free-standing (001) slab of monoclinic (P21/c) Hf₀.₅Zr₀.₅O₂ with 6 cation layers, Hf/Zr in alternate layers, double-sided adsorption, 1 HF per side, cell area 27 Å² by r2SCAN+rVV10 (remark: not checked against measurements; sensitive to the arrangement of H) -> mean bond distance of OH bridging 2 cations on the side with the lower vacuum level 2.17 Å, atoms-in-molecules (AIM) charge averaged over OH species bonded to 2 cations on the face with the lower-lying vacuum level -0.69 e
substrate-free HfO₂ film with a thickness of 2 cation layers, cut parallel to the (111) plane of the polar Pca21 crystal, top and bottom surfaces each with 4 adsorbed H₂O per 45 Å² cell, polar direction c by r2SCAN+rVV10 (remark: not checked against measurements) -> mean metal–OH distance for OH bonded to 2 metal atoms at the positive polar face 2.18 Å, average Bader charge of OH coordinated to 2 cations on the positively polarized surface -0.70 e, mean metal–OH distance for OH bonded to 3 metal atoms at the positive polar face 2.29 Å, average Bader charge of OH coordinated to 3 cations on the positively polarized surface -0.70 e, average length of the bond from H₂O to its 1 coordinating metal ion at the positive polar termination 2.38 Å, average Bader charge qB of H₂O attached to 1 cation on the positively polarised face -0.01 e